Compound, Symmetry, Theory, Result
triclinic C10H6Te2, P-1, r²SCAN+D3(BJ)+SOC, "calculated direct gap Eg,dir 2.340 eV"
Pd6TeSe7, Cm, rev-vdW-DF2, DOS near EF (about ±0.4 eV) 0.410 states/eV per atom